When Al₂Ga₂PSbAs₂ (space group Pm) is calculated with WC, the formation energy from the elements is -0.32 eV atom⁻¹.
We ran PBEsol on the (100) Pd₂AsTe surface (space group P2₁/c) (slab thickness = 8.1 Å) and found that its surface energy σ is 0.40 J/m2.